Computed values

Calculations on MoAu6Zn [P4/mmm, tetragonal] with MACE-MPA-0 (machine-learned potential) yield a lowest optical phonon at the zone centre (negative if imaginary) of 54.29 cm⁻¹. Calculations on Ag4H3F [I4/mmm] with GGA-PBEsol yield a volume of 11.6 Å³/atom. Calculations on ScInCO [R-3m, rhombohedral] with GGA-PBEsol (remark: without LO-TO splitting) yield a highest zone-center phonon frequency of 573 cm-1. With GGA-PBEsol, we obtain for Sc2YAl2N5 [R3m, rhombohedral] (ε_biax = +3% in the (0001) plane) a lowest optical phonon at the zone centre (negative if imaginary) of 109.0 cm⁻¹. Calculations on WPt5 [P-62m, hexagonal] (external pressure of 6 GPa) with r²SCAN yield a volume of 15.0 Å³/atom. With MACE-MPA-0 (machine-learned potential), we obtain for In4NP2As [Cm, monoclinic] an elastic Debye temperature of 262.7 K. Calculations on YPdP [P63/mmc, hexagonal] with WC yield a shear modulus (Hill average) of 50.60 GPa, a Young's modulus (Hill average) of 133.8 GPa, an elastic constant C11 of 235.2 GPa, an elastic constant C12 of 128.9 GPa, an elastic constant C13 of 78.26 GPa and an elastic constant C33 of 145.5 GPa. Calculations on Li2TeIBr5 [Cm, monoclinic] (-2% [100] uniaxial strain) with HSE06+D3 (remark: without LO-TO splitting) yield a highest zone-center phonon frequency of 268 cm-1. Calculations on R-niobia ([001] axis strained by -3%, remaining dimensions unchanged) with HSE yield a theoretical smallest direct gap of 4.389 eV, an energy relative to the unstrained cell of 10.56 meV/atom and a uniaxial stress, positive in tension of -9.062 GPa. As measured, unstrained Nb2O5 (orthorhombic, Pbam) has a band gap of 3.5 eV. Calculations on PbSnSSe [C2/m, monoclinic] with vdW-DF2 (remark: doubtful) yield a mean electron effective mass of 0.15 m_e. Calculations on Ag4TiTe4 [I-42m, tetragonal] (ε_biax = -4.5% in the (110) plane) with r²SCAN yield a volume of 28.0 Å³/atom. With optB86b-vdW, we obtain for Zr2TiMo3N6 [P312, trigonal] a volume of 10.6 Å³/atom.